Task: estimate the the study of a defect (r2SCAN, along one configuration coordinate) result for Al_Sn in SnS2 (Fd-3m).
Answer: width of the defect's emission band at half its height, at 300 K 0.47 eV and defect's Huang-Rhys factor 23.1

Q: What does the study of a defect (r2SCAN, along one configuration coordinate) give for Cu_Zn in ZnH2C4O4 (C2/c)?
A: The width of the defect's emission band at half its height, at 300 K is 0.53 eV and the defect's Huang-Rhys factor is 7.4.

Q: What does the study of a defect (r2SCAN, along one configuration coordinate) give for Co_Si in ordered Mg0.5Hg0.5SiAs2 (I-4)?
A: The width of the defect's emission band at half its height, at 300 K is 0.17 eV.

Task: estimate the the study of a defect (r2SCAN, along one configuration coordinate) result for Ti_Sn in BeSnAsP (Cc).
Answer: width of the defect's emission band at half its height, at 300 K 0.17 eV

Q: What does the study of a defect (r2SCAN+rVV10, along one configuration coordinate) give for Sn on Se's site in MoSeS (P-3m1)?
A: The width of the defect's emission band at half its height, at 300 K is 0.19 eV and the defect's Huang-Rhys factor is 4.5.

Q: What does the study of a defect (r2SCAN+rVV10, along one configuration coordinate) give for Ag_Cd in ordered Mg0.5Cd0.5Se (P-4m2)?
A: The width of the defect's emission band at half its height, at 300 K is 0.28 eV and the defect's Huang-Rhys factor is 8.9.

Task: estimate the the study of a defect (r2SCAN+rVV10, along one configuration coordinate) result for Bi_Ge in Ag2HgGeTe2S2 (C2).
Answer: width of the defect's emission band at half its height, at 300 K 0.33 eV and defect's Huang-Rhys factor 42.7

Q: What does the study of a defect (r2SCAN+rVV10, along one configuration coordinate) give for Cu_Mg in NiAs-type MgTe?
A: The width of the defect's emission band at half its height, at 300 K is 0.35 eV and the defect's Huang-Rhys factor is 35.2.

Task: estimate the the study of a defect (r2SCAN+rVV10, along one configuration coordinate) result for Ag_Ge in ordered GeSe0.25S0.75 (P-1).
Answer: width of the defect's emission band at half its height, at 300 K 0.33 eV and defect's Huang-Rhys factor 24.0

Task: estimate the the study of a defect (r2SCAN, along one configuration coordinate) result for Sb on Sn's site in Cd2SnSiP4 (I-4).
Answer: width of the defect's emission band at half its height, at 300 K 0.27 eV and defect's Huang-Rhys factor 6.5

Task: estimate the the study of a defect (r2SCAN, along one configuration coordinate) result for Fe_Ni in Mg2Ni3O8 (C2/m).
Answer: width of the defect's emission band at half its height, at 300 K 0.27 eV and defect's Huang-Rhys factor 2.7

Task: estimate the the study of a defect (r2SCAN, along one configuration coordinate) result for N_O in La2O2(O2) (C2/m).
Answer: width of the defect's emission band at half its height, at 300 K 0.69 eV and defect's Huang-Rhys factor 15.3